Calculated properties

Task: estimate the r²SCAN result for Co3Cu2Be2Al2 (I4mm).
Answer: mass per unit volume 6.70 g/cm3, cohesive energy 4.36 eV/atom and DOS at EF 0.229 per eV per atom

Q: What does r²SCAN give for LiMnSe2 (P-6m2)?
A: The mass per unit volume is 4.20 g/cm3, the decomposition energy ΔEd (compound minus competing phases) is 131 meV per atom, the cohesive energy is 3.36 eV/atom and the DOS at EF is 0.35 per eV per atom.